Simulation summary

Compound  System  Theory  Shortest adsorbate–surface N–Cu distance [Å]  Largest Δd(N-N) on adsorption [Å]  Largest Δr(C–N) upon adsorption [Å]
MeNHNH2 adsorbed on bare Cu(111)  adsorbed without dissociation, 1.14/nm²  r²SCAN+rVV10  2.13  0.021  0.013